Formula	Space group	observed	Functional	Calculated band gap [eV]
Ba2ScAlO5	Imma	-	LDA	3.08
L12 Ni3Fe	Pm-3m	-	OFR2	0.00
gold	#63	Au (phase not stated): band gap = 0 eV (a metal, no gap)	r²SCAN	0.00
TiNb2TaC3	R3m	-	HSE06	0.00